With r2SCAN+rVV10, we obtain for the reaction Si-O + NH3 → Si-NH2 + H-O of one molecule with one Si-O bond in La2Si2O7 (amorphous) (one representative site: d(Si–O) = 1.71 Å, attacked Si neighbors 4 O, leaving O neighbors 2 Si + 1 La, ∠Si–O–X = 88°, 127° from this bond) (remark: this method missed its lab check on reaction energies; a learned potential made the glass; other bonds change too; the search is unsure in glasses with a metal; includes a lasting rearrangement of the glass) a free energy of reaction (each gas at 1 bar, 25 °C) of 1.63 eV, a free energy of reaction (each gas at 1 bar, 400 °C) of 2.29 eV and a free energy of reaction (each gas at 1 bar, 900 °C) of 3.13 eV.
Calculations on the reaction Zr-O + HCl → Zr-Cl + H-O of one molecule with one Zr-O bond in amorphous Zr2Al2O7 (at one 2.17 Å bond picked for a low transition state and for a low product, with the attacked Zr bonded to 7 O, and the leaving O to 1 Al and 2 Zr at angles of 99° and 138° to the bond) with r2SCAN+rVV10 (remark: this method missed its lab check on reaction energies; a learned potential made the glass; other bonds change too; the search is unsure in glasses with a metal; the molecule falls apart with no barrier; the attacked bond doesn't fully break) yield a free energy of reaction (each gas at 1 bar, 25 °C) of 0.31 eV, a free energy of reaction (each gas at 1 bar, 400 °C) of 0.91 eV and a free energy of reaction (each gas at 1 bar, 900 °C) of 1.69 eV.
With r2SCAN+rVV10, we obtain for the reaction Si-O + H2 → Si-H + H-O of one molecule with one Si-O bond in Zn2SiO4 (amorphous) (one representative site: d(Si–O) = 1.6 Å, attacked Si neighbors 4 O, leaving O neighbors 1 Si + 2 Zn, ∠Si–O–X = 96°, 149° from this bond) (remark: this method missed its lab check on reaction energies; a learned potential made the glass; other bonds change too; the search is unsure in glasses with a metal; reducing the cations instead may be far more favourable; the attacked bond doesn't fully break) a free energy of reaction (each gas at 1 bar, 25 °C) of 1.63 eV, a free energy of reaction (each gas at 1 bar, 400 °C) of 2.12 eV and a free energy of reaction (each gas at 1 bar, 900 °C) of 2.78 eV.
Calculations on the reaction Al-O + HCl → Al-Cl + H-O of one molecule with one Al-O bond in LaAlO3 (amorphous) (one representative site: d(Al–O) = 1.76 Å, attacked Al neighbors 4 O, leaving O neighbors 2 Al + 1 La, ∠Al–O–X = 120°, 134° from this bond) with r2SCAN+rVV10 (remark: this method missed its lab check on reaction energies; a learned potential made the glass; other bonds change too; the search is unsure in glasses with a metal; the molecule falls apart with no barrier; the attacked bond doesn't fully break) yield a free energy of reaction (each gas at 1 bar, 25 °C) of 1.38 eV, a free energy of reaction (each gas at 1 bar, 400 °C) of 2.00 eV and a free energy of reaction (each gas at 1 bar, 900 °C) of 2.81 eV.
With r2SCAN+rVV10, we obtain for the reaction Ge-Se + H2O → Ge-OH + H-Se of one molecule with one Ge-Se bond in GeSe2 (amorphous) (single typical site: bond length 2.36 Å, Ge under attack with 4 Se neighbors, departing Se with 2 Ge neighbors and a bond angle of 95°) (remark: this method missed its lab check on reaction energies; a learned potential made the glass; other bonds change too) a free energy of reaction (each gas at 1 bar, 25 °C) of 0.72 eV, a free energy of reaction (each gas at 1 bar, 400 °C) of 1.26 eV and a free energy of reaction (each gas at 1 bar, 900 °C) of 1.91 eV.
With r2SCAN+rVV10, we obtain for the reaction P-O + CH3OH → P-OCH3 + H-O of one molecule with one P-O bond in BPSG (Si28B6P4O75 model, Si:B:P = 14:3:2) (one scissile bond (1.56 Å, chosen for a low TS), attacked P center bound to 4 O, leaving-group O to 1 P and 1 Si at 147° to the scissile bond) (remark: this method missed its lab check on reaction energies; the glass is a bond-switching model) a free energy of reaction (each gas at 1 bar, 25 °C) of -0.09 eV, a free energy of reaction (each gas at 1 bar, 400 °C) of 0.59 eV and a free energy of reaction (each gas at 1 bar, 900 °C) of 1.44 eV.
With r2SCAN+rVV10, we obtain for the reaction B-O + HCl → B-Cl + H-O of one molecule with one B-O bond in borosilicate glass with four B to 15 Si (modelled as Si30B8O72) (at one 1.36 Å bond picked for a low transition state, with the attacked B bonded to 3 O, and the leaving O to 1 B and 1 Si at an angle of 138° to the bond) (remark: this method missed its lab check on reaction energies; the glass is a bond-switching model; the attacked bond doesn't fully break) a free energy of reaction (each gas at 1 bar, 25 °C) of 0.60 eV, a free energy of reaction (each gas at 1 bar, 400 °C) of 1.19 eV and a free energy of reaction (each gas at 1 bar, 900 °C) of 1.93 eV.
Calculations on the reaction La-O + CH3OH → La-OCH3 + H-O of one molecule with one La-O bond in La2O3 (amorphous) (attack at the La of one LaO7 unit, on a typical 2.48 Å bond whose leaving O is shared by 4 La at 93°, 98° and 103° to it) with r2SCAN+rVV10 (remark: this method missed its lab check on reaction energies; a learned potential made the glass; other bonds change too; the search is unsure in glasses with a metal; the molecule falls apart with no barrier; the attacked bond doesn't fully break) yield a free energy of reaction (each gas at 1 bar, 25 °C) of 0.87 eV, a free energy of reaction (each gas at 1 bar, 400 °C) of 1.65 eV and a free energy of reaction (each gas at 1 bar, 900 °C) of 2.64 eV.